Calculated properties

MgO (Fm-3m), S on O's site, net spin 0 μB at charge +4 and 1 μB at charge +3
functional: DFT-HSE06
remark: one charge is never the lowest (negative U); an unsure charge correction; one vibration describes it poorly; such values missed their lab check
effective phonon energy at charge +4, +4/+3 configuration coordinate: 42 meV
Huang–Rhys factor in charge state +3, starting from the geometry of charge state +4: 120
effective phonon energy at charge +3, +4/+3 configuration coordinate: 24 meV

PdSc (Pm-3m, No. 221), geometry optimized at the r²SCAN level
functional: DFT-HSE06
vF (Fermi-surface average): 8.75 ×10⁵ m/s

amorphous In-Ga-Zn oxide (In:Ga:Zn = 5:1:6), Zn atom (bonded to 4 O; 3.22 Å from the defect) at interstitial H (charge -1; as a hydroxyl; nearest metals Zn at 2.4 Å, Ga at 2.5 Å, Zn at 2.6 Å, In at 2.8 Å and In at 3.0 Å)
functional: LAK on r2SCAN geometries
remark: such values missed their lab check; a learned potential made the glass; it may ionize in a larger cell; metals trap two of the electrons, and in HSE06 such forms are almost never as stable as charge +1
⁶⁷Zn C_Q: 29.2 MHz

a shorted capacitor of polar (Pca21) Hf0.5Zr0.5O2 (111) between Ru(0001) electrodes, 6 cation planes thick, ordered alloy, hcp Ru strained to fit the film, abrupt single-domain model, polarization counted from cubic fluorite, with Nb in place of all the outermost cations and 1/2 O added for each outermost cation at its top interface, polarized away from the top interface
functional: PBEsol on r2SCAN+rVV10 geometries
remark: the same calculation in HSE06 missed its lab check
φBn at the interface where P points from the electrode into the film: 1.23 eV
n-type Schottky barrier with polarisation pointing towards the interface: 1.75 eV
p-type SBH (polarization away from the interface): 2.77 eV
Φp (P pointing toward the interface): 2.25 eV

vacancy-compensated Hf-doped zinc-blende Al0.67Sc0.33N (Hf on 6.25% and vacancies on 2.08% of cation sites), fully relaxed, single Al28Sc16Hf3N48 SQS
functional: DFT-PBEsol
remark: the same calculation in HSE06 missed its lab check
theoretical energy band gap (counting any defect levels): 1.73 eV

amorphous Ga-Zn oxide (Ga:Zn = 5:1), O atom (bonded to 3 Ga at 1.86 to 1.93 Å) (the 3rd highest in coupling of 3 such), defect-free, quenched sample 1
functional: r2SCAN with semicore states
remark: such values missed their lab check; a learned potential made the glass
¹⁷O quadrupolar coupling constant C_Q: 4.85 MHz

amorphous Ga2O3 (a-Ga2O3), O atom (bonded to 3 Ga; 2.32 Å from the defect) at interstitial H (charge +1; as a hydroxyl; nearest metals Ga at 2.3 Å, Ga at 2.4 Å, Ga at 2.5 Å, Ga at 2.7 Å and Ga at 3.1 Å)
functional: DFT-r2SCAN
remark: such values missed their lab check; a learned potential made the glass
¹⁷O quadrupolar coupling constant C_Q: 5.37 MHz
asymmetry ηQ of the quadrupole coupling tensor: 0.26

hydrogenated amorphous silicon carbonitride (SiCN:H) with 39% H (modelled as Si36N22C28H54), reaction Si-C + HF → Si-F + H-C of one molecule with one Si-C bond, at one 1.89 Å bond picked as typical, with the attacked Si bonded to 3 N and 1 C, and the leaving C to 2 H and 2 Si at angles of 107°, 110° and 115° to the bond
functional: rev-vdW-DF2 on r2SCAN+rVV10 geometries
remark: not checked against measurements; the glass is a bond-switching model
E(pre-reaction complex) − E(empty glass) − E(free molecule): -0.36 eV

one Y adatom on free-standing monolayer 1T-PtSe2 with one Pt vacancy
functional: RPBE on r2SCAN+rVV10 geometries
remark: the same calculation in r2SCAN+rVV10 missed its lab check; may not be converged; the atom pulls one of the sheet's from its place
transition-state energy relative to the isolated atom, for passage through the sheet: -4.19 eV
energy relative to an adatom on the pristine sheet at the transition state for passing through: -0.65 eV

Ta substitution at W paired with a neighbouring H adatom, free-standing 2D 2H-WSe2
functional: DFT-HSE06
remark: the same atoms are lower as another defect; not checked against measurements
formation energy when neutral (from bcc Ta, H2 gas and bcc W): -0.18 eV

NH2/NH-terminated amorphous Si3N4 (4.3 NH2/nm², 4.3 NH/nm²), reaction N-H* + MoF6 → N-MoF5* + HF at a full inhibitor layer of acetic acid (bound by AcOH + NH2* → C2H3O2* + NH3; 4.3 per nm²), less one molecule per cell,, cell footprint 1.16 nm², gas pressure set to 10 Pa
functional: transition-state theory on rev-vdW-DF2//r2SCAN+rVV10
remark: not checked against measurements; its edge-sharing tetrahedra may be unusually reactive; one patch of a glass that a learned potential made; the slab has a lower form; with estimated vibrations
Arrhenius activation energy of the reaction from the adsorbed state at 400 °C: 1.16 eV
log10[k(400 °C)/s⁻¹] for the adsorbed precursor state reacting: 4.6
log10 kr (reverse reaction, kr in s⁻¹) at 400 °C: 2.7
EA (Arrhenius) for volatile product desorption at 400 °C: 0.34 eV
log10(k_des/s⁻¹) of the gaseous product at 400 °C: 13.0
log10 γ (γ = reaction probability per collision) at 400 °C: -8.9

rutile TiO2 with 2 Ga for Ti and 1 W for Ti in 8 formula units, lowest arrangement found, stress-free, space group C2, the ideal rutile cell's axes a ≤ b
functional: PBEsol on r2SCAN+rVV10 geometries
remark: not checked against measurements
average gallium Born charge along a: 4.19 e
⟨Z*bb⟩ of Ga: 4.19 e
⟨Z*cc⟩ of Ga: 4.14 e
average oxygen Born charge along a: -2.78 e
⟨Z*bb⟩ of O: -2.78 e
⟨Z*cc⟩ of O: -3.18 e

vacancy-compensated Zn-doped ZrO2 (monoclinic, P21/c) with 3.12% Zn on cation sites and 1.56% vacancies on O sites, film constrained in plane to the (001) net of the polar phase, biaxially strained by -2%, own lowest-energy orientation, alloy modeled by one Zr31ZnO63 SQS
functional: r2SCAN+rVV10
effective coordination of Zn atoms: 5.5
average bond length of Zn: 2.102 Å
effective coordination of Zr atoms: 6.6
average bond length of Zr: 2.120 Å
effective coordination of O atoms: 3.4
average bond length of O: 2.119 Å

the gas-phase ion-pair formation e⁻ + SiH2(OH2) → SiH2⁻ + H2O⁺ + e⁻
functional: ωB97M-V//ωB97X-D3(BJ)
remark: not checked against measurements
reaction threshold energy from thermochemistry at 0 K: 12.08 eV

adsorption structure of NH2 on bare, non-hydroxylated m-HfO2(001), coverage 0.95 × 10¹⁴ cm⁻², molecular state
functional: RPBE-D3//r2SCAN+rVV10
remark: not checked against measurements; the surface is metastable, as it has a lower form
energy of adsorption, negative when adsorption is favorable: -1.55 eV

silicon-I, substitutional vanadium impurity
functional: DD-RSH-CAM
remark: this method missed its lab check
lowest stable net charge: -1 e